hybrid DFT (HSE06) run on Ca₂GeP₂ (Cmc2₁, No. 36) finished: calculated E_g^dir = 1.108 eV, hole effective mass (harmonic mean over directions) = 0.276 m_0